Calculated properties

According to PBE+D3(BJ), tetragonal ZnCdAl in P4mm (-1% [110] uniaxial strain) has a volume of 18.2 Å³/atom.
At the PET-OMAD-S (machine-learned potential) level, Ag9InSbBi in P3m1 shows an E_f of 0.02 eV per atom.
At the DFT-PBEsol level, cubic ordered CsBr0.75Cl0.25 in Im-3m (remark: without LO-TO splitting) shows a highest-frequency Γ mode without LO–TO splitting of 87 cm⁻¹.
At the DFT (r2SCAN) level, CdAs2 in I4122 shows a calculated band gap of 0.62 eV. When it is measured, the band gap is 1.0 eV (298 K).
According to GFN1-xTB (tight binding), orthorhombic ordered Sn0.375Si0.625 in Cmm2 (-1% [100] uniaxial strain) has a strain energy E_s of 1.032 meV per atom and an axial stress under uniaxial loading (tensile positive) of -1.005 GPa.
At the mBJ level, monoclinic Na2Zn2O3 in P21/c shows a calculated band gap of 3.21 eV.
According to DFT-PBE, LuGa3O6 in Cm (+2.4% biaxial strain in the (010) plane) has a ⟨σ_∥⟩ (tension positive) of 6.236 GPa.
At the DFT (r2SCAN) level, Zr3TiO8 in Pmm2 shows a calculated minimum direct band gap of 3.336 eV.
At the DFT (r2SCAN) level, NaZrS2 in R3m (remark: doubtful: it includes the strain energy of another functional's geometry) shows an E_f of -1.73 eV per atom.
According to DFT-PBE, an ultrathin sheet of InS (uniaxial strain of -0.75% in the sheet plane, transverse to the shortest primitive vector) has an ionisation energy of 6.35 eV.
At the DFT (r2SCAN) level, Pb2FeNbO6 in P4/mmm (+0.8% biaxial strain in the (001) plane) shows a volume of 13.0 Å³/atom.
According to PET-MAD-S 1.6 (machine-learned potential), cubic Li3Pt in Fm-3m (remark: without LO-TO splitting) has a highest-frequency Γ mode without LO–TO splitting of 436 cm⁻¹.
At the rVV10 level, trigonal Ge2Au2Te5 in P-3m1 (in the unit cell of Ge2Sc2Te5) shows an average nearest-neighbor distance of 3.022 Å and a mean Au-site bond distance (CN = 6) of 3.001 Å.
According to PET-OMAD-S (machine-learned potential), rhombohedral CdIn in R-3m has an E_f of 0.03 eV per atom.
According to DFT-PBEsol, monoclinic TiMo2SnSe8 in C2/m has an E_f of -0.56 eV per atom.
According to r2SCAN+D3(BJ), tetragonal SnZnO2 in P4mm (at a pressure of 1.5 GPa) has a D(E) averaged from about 0.4 eV below to about 0.4 eV above E_F of 0.144 states/eV per atom.
According to EAM (force field), monoclinic Ni2Cu5 in C2/m (-2% isotropic strain within the (001) plane) has a volume of 11.5 Å³/atom.
According to SCAN, orthorhombic IrNiGe2 in Pmn21 (+3% isotropic strain within the (001) plane) has a calculated band gap of 0.00 eV.
At the LAK level, double perovskite Ba2NiMoO6 in Fm-3m (at a pressure of 4.5 GPa) shows a total magnetic moment per atom of 0.20 Bohr magnetons per atom.
At the PET-OMat-S (machine-learned potential) level, orthorhombic Mn2Cu2GeSb in Pmm2 (remark: without LO-TO splitting) shows a highest-frequency Γ mode without LO–TO splitting of 228 cm⁻¹.
At the PET-OMat-S (machine-learned potential) level, orthorhombic ordered In0.25Al0.75 in Cmmm (remark: doubtful: it relaxed to a cell whose proportions differ from the given one's by over 8%) shows a lowest zone-center optical phonon frequency (negative if imaginary) of 53.11 cm⁻¹.
According to r2SCAN+rVV10, monoclinic ZrPtSe4 in C2/m has a volume of 24.0 Å³/atom.
At the EAM (force field) level, cubic NiAg3 in Pm-3m shows a K_0 of 118 GPa.
According to r2SCAN+D3(BJ), orthorhombic H2TeO4 in P212121 (-0.75% isotropic strain within the (001) plane) has an electron effective mass m* of 0.56 m0.
According to DFT (LDA), monoclinic CdHg2Te3 in C2 (+3% [100] uniaxial strain) has a volume of 29.5 Å³/atom.
At the PET-OMat-S (machine-learned potential) level, tetragonal Fe2Pt3Ni3 in P-4m2 (remark: without LO-TO splitting) shows a highest-frequency Γ mode without LO–TO splitting of 246 cm⁻¹.
At the MACE-MPA-0 (machine-learned potential) level, orthorhombic Mo5Cr2 in Fmmm (+2% biaxial (001) strain at constant perpendicular cell length) shows a strain energy E_s of 23.36 meV per atom and a ⟨σ_∥⟩ (tension positive) of 11.98 GPa.
At the MS2 level, wurtzite GaAs in P63mc (+2.4% [0001] uniaxial strain) shows a strain energy E_s of 5.920 meV per atom and an axial stress under uniaxial loading (tensile positive) of 3.432 GPa.
At the PET-MAD-S 1.6 (machine-learned potential) level, MgZn2O3 in I-4m2 (+0.5% biaxial strain in the (100) plane) shows a strain energy E_s of 0.387 meV per atom and a ⟨σ_∥⟩ (tension positive) of 1.104 GPa.
At the PBE+D3(BJ) level, rhombohedral Nb4C3 in R-3m shows a lattice parameter a of 3.120 Å, a lattice constant c of 30.38 Å, a crystallographic density D_x of 7.932 g cm⁻³ and an average nearest-neighbor distance of 2.181 Å. As measured, it has a = 3.14, c = 30.1 Å (laitakarite type).
According to rVV10, orthorhombic SbB3P4 in Amm2 has a D(E) averaged from about 0.4 eV below to about 0.4 eV above E_F of 0.273 states/eV per atom.
At the DFT-PBE level, monoclinic Ti6GaAl5 in C2/m shows a D(E) averaged from about 0.4 eV below to about 0.4 eV above E_F of 0.855 states/eV per atom.